Simulation summary

| crystal | space group | system | method | average DOS within approximately ±0.2 eV of the Fermi level [states/eV per atom] |
|---|---|---|---|---|
| LaIrGe3 | #107 | - | LDA | 0.305 |
| BiSbO4 | #115 | pressure: 12 GPa | GGA-PBE | 0.159 |